Calculated properties

## scandium hafnium tantalum nitride (Sc2HfTaN4) (P-6m2)
r2SCAN results
ρ: 9.47 g/cm³
energy relative to competing phases: 49 meV/atom
cohesive energy Ec: 7.13 eV atom⁻¹
density of states at the Fermi level: 0.24 per eV per atom

## calcium aluminum nitride (Ca3Al3N5) (P-1)
derived from HSE06, and from the study of self-trapping (r²SCAN, with the carrier's self-interaction removed), with any spin-orbit correction results
computed band gap (including any spin-orbit correction) minus the self-trapped hole level depth: 3.04 eV